Sr₂AgBi₂ intermetallic [C2/m, #12]; HSE06; calculated band-gap energy: 0.00 eV